Simulation summary

formula & space group & theory & result \\
\hline
CrMn$_5$Co$_6$ & Immm & r2SCAN + SOC & orbital moment per Cr atom (M ∥ a) -0.009 Bohr magnetons; Cr orbital moment for magnetization along the c axis -0.013 Bohr magnetons \\
LaMn2Al2C & P4/mmm & r2SCAN + SOC & Mn orbital moment for magnetization along the c axis 0.004 Bohr magnetons; Al orbital moment for magnetization along the c axis -0.005 Bohr magnetons; orbital moment per Mn atom (M ∥ a) 0.011 Bohr magnetons; orbital moment per Al atom (M ∥ a) -0.001 Bohr magnetons \\
HfFePt$_2$ & I4/mmm & r2SCAN + SOC & Pt orbital moment for magnetization along the c axis 0.028 Bohr magnetons; orbital moment per Hf atom (M ∥ a) -0.017 Bohr magnetons; orbital moment per Fe atom (M ∥ a) 0.046 Bohr magnetons \\
Cr$_2$NiPd$_6$ & Fmmm & r2SCAN + SOC & orbital magnetic moment of chromium with spins along the b axis 0.006 Bohr magnetons; Cr orbital moment for magnetization along the c axis 0.025 Bohr magnetons \\